gaseous SnMe(NH2)2, name: diamido(methyl)tin by ωB97M-V without VV10//ωB97X-D3(BJ) => dipole moment 1.57 D
reaction Co(acac)3* + H* → Co(acac)2* + Hacac* on Al/Co-terminated CoAl(110), Hacac: acetylacetone (enol), acac: acetylacetonate by harmonic transition-state theory on rev-vdW-DF2 (remark: this method missed its lab check on barriers; a lower minimum lies just before the saddle; DFT didn't follow the whole path) => log10 of the forward rate constant in s⁻¹ (200 °C, per site at unit coverages) -3.5, log10 of the forward rate constant in s⁻¹ (300 °C, per site at unit coverages) -0.6, log10 of the forward rate constant in s⁻¹ (400 °C, per site at unit coverages) 1.5
clean Mo(110) surface, Mo(CO)6 adsorbed on a full inhibitor layer of pyridine (bound by pyridine → C5H4N* + ½ H2; 4.6 per nm²), A = 1.54 nm², P = 10 Pa by transition-state theory on optB88-vdW//r2SCAN+rVV10 (remark: not checked against measurements; with estimated vibrations) => log10 of the equilibrium fractional coverage by the intact molecule, ignoring reactions (250 °C) -7.9
amorphous SiO₂ with an areal OH density of 4.1 groups/nm², reaction O-H* + O-SiCl3* → (O)2SiCl2* + HCl (later ligand exchange; following O-H* + SiCl4 → O-SiCl3* + HCl; the grafted Si is bonded to one O of the surface), cell cross-section 1.45 nm² parallel to the surface by transition-state theory on r2SCAN+rVV10 (remark: this method missed its lab check on barriers; one patch of a glass that a learned potential made) => log10 of the rate constant of crossing the barrier in s⁻¹ (100 °C) -2.4, log10 of the rate constant of crossing the barrier in s⁻¹ (200 °C) 0.5, log10 of the rate constant of crossing the barrier in s⁻¹ (300 °C) 2.3, log10 of the rate constant of crossing the barrier in s⁻¹ (400 °C) 3.6
amorphous Si₃N₄ film surface with NH₂ and NH site densities of 4.3 and 4.3 nm⁻², respectively, reaction [C7H5O2]* + HfCl4 → Cl* + [C7H5O2]HfCl3 at a full inhibitor layer of benzoic acid (bound by PhCOOH + NH2* → C7H5O2* + NH3; 4.3 per nm²), less one molecule per cell,, A = 1.16 nm², P = 10 Pa by transition-state theory on HSE06-D3(BJ)//r2SCAN+rVV10 (remark: not checked against measurements; its edge-sharing tetrahedra may be unusually reactive; one patch of a glass that a learned potential made; the slab has a lower form; with estimated vibrations) => log10 of the net rate per site in s⁻¹, ignoring competing reactions (150 °C) -15.1, log10 of the net rate per site in s⁻¹, ignoring competing reactions (250 °C) -12.6, log10 of the net rate per site in s⁻¹, ignoring competing reactions (350 °C) -10.8
CH₃C(O)CHC(CH₂)O(ads) → CH₂C(O)CHC(CH₂)O(ads) + H(ads) on the Ru(0001) surface by r2SCAN+rVV10//rev-vdW-DF2 (remark: the same calculation in rev-vdW-DF2 missed its lab check) => activation barrier from the adsorbed reactant 0.18 eV
4H-SiC (space group P63mc), W on Si's site, 4H polytype, charge 0, spin 1, on the quasi-cubic site of Si, about C3v symmetry, nucleus: W with 4 C at 2.02 to 2.07 Å, part of the defect and with the most spin by HSE06 (remark: transition-metal guests' couplings missed their lab check; much of the isotropic part may be the PAW potential's error; the PAW potential made test molecules' isotropic parts too large; the orbital term is left out, and may be large; the isotropic part lacks core polarization; in a test radical the isotropic part was over 25% off the all-electron value) => principal ¹⁸³W hyperfine value (smallest in size) -82.8 MHz, principal ¹⁸³W hyperfine value (middle in size) -96.3 MHz, principal ¹⁸³W hyperfine value (largest in size) -96.3 MHz
the gas-phase dissociation dmbd⁺ → CH3C(CH2)C(CH2)2 + H⁺, parent molecule: 2,3-dimethyl-1,3-butadiene by ωB97M-V//ωB97X-D3(BJ) (remark: not checked against measurements) => dissociation energy at 0 K 8.90 eV
H interstitial in low-density amorphous InGaZnO₄ (5.24 g/cm³), independent structural model 5 with 168 atoms by HSE06 (remark: a learned potential made the glass; not checked against measurements; the RPA puts such levels lower in energy) => transition level below conduction band (+1/-1, between each charge's most stable site, counting only the hydride at -1) -0.68 eV, transition level below conduction band (+1/-1, between each charge's most stable site) -0.41 eV
N transfer from adsorbed CH₃C(CH₂)(CH₃)N to the Mo/Si-terminated tetragonal MoSi₂(110) surface to give CH₃C(CH₂)CH₃* and N* by rev-vdW-DF2 (remark: not checked against measurements) => reaction energy (each species adsorbed separately) -0.34 eV
dissociation step *Al(CH₃)₂ → *Al(CH₃) + *CH₃ on the (110) facet of RhAl terminated by both Al and Rh by optB88-vdW//rev-vdW-DF2 (remark: this method puts whole depositions too far uphill) => reaction energy (each species adsorbed separately) -0.25 eV
amorphous InGaZnO_x (In/Ga/Zn molar ratio 1/3/6), metal with a share of the trapped electrons at an O vacancy holding one H (charge -1; with two electrons trapped on metals) by LAK ΔSCF on r2SCAN geometries (remark: not checked against measurements; a learned potential made the glass; without the cell's charged background, about 0.2 eV higher per unit of positive charge; most sites may ionize in a larger cell; some sites include a lasting rearrangement of the glass; most sites are probably less stable than at charge +1) => core-level Zn 2p binding-energy shift (relative to its element's mean in the defect-free film, mean over 9 sites where that is Zn) -0.19 eV, core-level Zn 2p binding-energy shift (relative to its element's mean in the defect-free film, lowest of 9 sites where that is Zn) -0.84 eV, core-level Zn 2p binding-energy shift (relative to its element's mean in the defect-free film, highest of 9 sites where that is Zn) 0.32 eV
Si(110), with one H on each top Si atom, etch step (*Si)(*SiH)SiH2 + H(g) → (*SiH)SiH3 + *Si• (H• breaking the Si-Si back bond; once the site has reacted with 1 H2), 1.25 nm² cell by r2SCAN+rVV10 (remark: its k-points omit Γ, so the gap may be too wide) => highest occupied level of the slab (before the step, relative to vacuum) -5.32 eV, lowest unoccupied level of the slab (before the step, relative to vacuum) -3.25 eV
a-HfO₂ slab with 6.7 surface OH per nm², methoxo(methyl)bis(methylcyclopentadienyl)hafnium adsorbed on a full inhibitor layer of trimethoxy(propyl)silane (bound by Si(nPr)(OMe)3 + H* → SiC5H13O2* + CH4O; 2.5 per nm²), less one molecule per cell,, A = 1.19 nm², P = 10 Pa by transition-state theory on r2SCAN+rVV10 (remark: not checked against measurements; one patch of a glass that a learned potential made; with estimated vibrations) => log10 of the equilibrium fractional coverage by the intact molecule, ignoring reactions (250 °C) -5.1
Br-doped 2H-MoSe₂ (P63/mmc, 6.25% of Se sites substituted, 2.0×10²¹ cm⁻³), layered bulk crystal, periodically repeated neutral dopants, lattice parameters fixed at the undoped r2SCAN+rVV10 values by r2SCAN on r2SCAN+rVV10 geometries (remark: the same calculation in HSE06 missed its lab check) => change from spin-orbit coupling in the optical effective mass (undoped host with as many electrons in rigid bands) 2 %
SiF₂(ads) → SiF(ads) + F(ads) on the Ir(111) surface by RPBE//rev-vdW-DF2 (remark: not checked against measurements) => reaction energy (each species adsorbed separately) 1.25 eV
the aqueous oxidation of the Si-Si bond of Si(OH)F-Si on an edge of a ten-atom cage cut from silicon and capped with H, as on a (100) face (a cluster model of silicon) by peracetic acid, 3 further explicit waters, etchant at 1 mol/L, multistep oxidation by LC-ωPBE-D3(BJ)/SMD//B3LYP-D4 (remark: this method missed its lab check; the change with temperature is unreliable) => log10 of the Eyring rate per bond in s⁻¹ (80 °C, 1 mol/L of etchant) -1.4
amorphous In-Ga-Zn oxide (In:Ga:Zn = 10:1:1), O atom (bonded to 4 In at 2.17 to 2.36 Å), defect-free, quenched sample 4 by r2SCAN with semicore states (remark: such values missed their lab check; a learned potential made the glass) => quadrupole coupling C_Q of ¹⁷O 2.45 MHz
rock-salt ZrC (space group Fm-3m), r2SCAN structure by LAK => product ρλ of resistivity and mean free path (constant mean free path) 32.4 ×10⁻¹⁶ Ω m²
cleavage of the Y(OH)–O bond in gas-phase YO(OH) by PBE0-D3(BJ)//ωB97X-D3(BJ) (remark: not checked against measurements) => bond dissociation energy at 0 K 6.15 eV
HfO₂ on Si(110) with a SiO₂ interlayer, interface 2, the first interface of SiO2 with HfO2 by TASK (remark: one small model of the interface; the same calculation in HSE06 missed its lab check) => valence band offset (VBM of amorphous SiO2 less that of amorphous HfO2) -0.87 eV, conduction band offset (CBM of amorphous HfO2 less that of amorphous SiO2) -2.31 eV
m-ZrO₂, Os(Zr) center, total magnetic moment 1 μB for q = +3 and 2 μB for q = +2 by HSE06 (remark: the host also self-traps holes; such barriers missed their lab check, and real ones can be far lower) => classical capture barrier from the configuration-coordinate curves (hole capture at charge +2) 0.01 eV, Marcus capture barrier (hole capture at charge +2) 0.01 eV
Ge (space group Fd-3m), in tension along [111], other stresses relaxed by PBEsol (remark: the same calculation in r2SCAN missed its lab check) => ideal tensile strength (first peak of the true stress) 13.7 GPa
6-cation-layer free-standing (101̄0) slab of hexagonal wurtzite AlN (P63mc), 2×1 in-plane cell, uptake of 1 NH₃ per face per 31 Å² by r2SCAN+rVV10 (remark: not checked against measurements) => polar displacement in the film's middle as a share of the bulk's (along the bulk's direction) 100 %, polar displacement of the cations relative to the anions in the film's middle (in-plane magnitude) 0.588 Å, polar displacement of the cations relative to the anions in the film's middle (out-of-plane magnitude) 0.000 Å
Gd/Ti co-doped HfO₂ (6.25/3.12 cat.%, antipolar o-phase, Pbca) with 1.56% of its O sites vacant for charge balance, stress-free, Hf₂₉Gd₂TiO₆₃ SQS supercell, one configuration by r2SCAN+rVV10 (remark: not checked against measurements) => energy relative to the polar Pca21 phase -17.9 meV per formula unit
SiO₂ on the basal planes of 4H-SiC, C atom (bonded to 1 C at 1.37 Å and 2 Si at 1.79 to 1.80 Å; bonded to the added C; 3.3 Å into the 4H-SiC from the interface at the Si face (0001) of 4H-SiC) at interstitial C (charge 0; spin moment 2 μB; 4.2 Å into the 4H-SiC from the interface at the Si face (0001) of 4H-SiC) in a stack by HSE06 (remark: one small model of the interface) => intrinsic-atomic-orbital (IAO) charge of C (ground state) -0.65 e
Ni3Ti-type TiPt₃, structure optimized with r2SCAN by PBEsol + Boltzmann transport with a constant relaxation time (remark: the same calculation in r2SCAN missed its lab check on Hall coefficients for a constant mean free path) => ordinary weak-field Hall coefficient at 295 K (negative if electron-like) (field along a) 78.5 ×10⁻¹⁰ m³/C, ordinary weak-field Hall coefficient at 295 K (negative if electron-like) (field along c) 149 ×10⁻¹⁰ m³/C, ordinary weak-field Hall coefficient at 295 K (negative if electron-like) (averaged over directions) 102 ×10⁻¹⁰ m³/C
[VOF₄(H₂O)]⁻ anion in water, distorted octahedral, S = 0 by B3LYP-D4/C-PCM with no outer waters => highest harmonic wavenumber 3841 cm-1
Pt single atom + 2 V_S2 (adjacent columns) in free-standing 1H-MoS₂ monolayer by rev-vdW-DF2 on r2SCAN+rVV10 geometries (remark: the same calculation in r2SCAN+rVV10 missed its lab check) => binding energy (at its deepest site, against the free atom, positive if bound) 5.55 eV, energy relative to the free atom (at the transition state for passing through) -4.04 eV, energy relative to an adatom on the pristine sheet (at its deepest site) -2.47 eV, energy relative to an adatom on the pristine sheet (at the transition state for passing through) -0.96 eV
GaMe3 adsorbed on fluorinated rutile SnO2(110), with 4.7 terminal F and 4.7 bridging F per nm², not dissociated, surface concentration 0.78E14 cm-2 by rev-vdW-DF2//r2SCAN+rVV10 (remark: not checked against measurements; partly dissociated, with a bond stretched by over 18%; the gap nearly closes, so it's sensitive to the cell and method; depends on the slab's thickness; at best metastable, as a reacted form is lower in r2SCAN+rVV10) => adsorption energy (negative if bound) -1.21 eV
gas-phase ion-pair formation e⁻ + TiF4(SMe2) → TiF4⁻ + Me2S⁺ + e⁻ by ωB97M-V//ωB97X-D3(BJ) (remark: not checked against measurements) => thermochemical threshold energy at 0 K 7.33 eV
Mg + Co system (two neutral atoms in free space), putative electronic ground state by scalar-relativistic r2SCAN => energy of the next electron configuration found above the lowest (1.4 Å apart) 0.16 eV, energy of the next electron configuration found above the lowest (1.5 Å apart) 0.13 eV, energy of the next electron configuration found above the lowest (1.8 Å apart) 0.38 eV, energy of the next electron configuration found above the lowest (2 Å apart) 0.25 eV, energy of the next electron configuration found above the lowest (2.2 Å apart) 0.18 eV